Calculated properties

| compound | case | method | remark | result |
|---|---|---|---|---|
| interstitial O in a non-crystalline In-Ga-Zn mixed oxide (In:Ga:Zn = 2:1:2 by moles of metal) | at a site where it rests at charge 0 as a peroxide ion, with O bonded to Zn at 1.99 Å, Zn at 2.05 Å, and O bonded to Ga at 2.10 Å, In at 2.24 Å, Zn at 2.25 Å | HISS | a learned potential made the glass; not checked against measurements, and a related check on crystals missed; a single hole may be bound too weakly; one site in one model | transition level ε(-1/0) measured down from the CBM 0.30 eV; transition level ε(-2/-1) measured down from the CBM 1.78 eV; transition level ε(-1/0) measured from the VBM 2.83 eV; transition level ε(-2/-1) measured from the VBM 1.36 eV |
| the reaction CF2C(O)CC(CF3)O* → CF3C(O)CC(CF)O* + F* on Al-terminated θ-CuAl2(001) | - | harmonic transition-state theory on r2SCAN+rVV10//rev-vdW-DF2 | the same calculation in rev-vdW-DF2 missed its lab check on barriers; the surface itself rearranges | log10 k$_{f}$(200 °C) in s⁻¹ 10.2; log10 k$_{f}$(300 °C) in s⁻¹ 10.6; log10 k$_{f}$(400 °C) in s⁻¹ 11.0; log10 of the reverse rate constant in s⁻¹ at 300 °C, per site at unit coverages -6.6 |